DFT results

## Cu<sub>3</sub>RuY<sub>4</sub>, (110)-oriented slab, roughly 7 Å in thickness, outermost Cu sites occupied by Mn
GGA-PBEsol results
work function φ: 3.64 eV